First-principles data

r²SCAN with HSE06's shift gives a-As-Te-Se-Sb (30 at.% Te, 17 at.% Se and 10 at.% Sb, balance As) (remark: a learned potential made the glass; this method failed a lab check: Tauc gap, between like materials) a computed Tauc optical gap of 0.774 eV.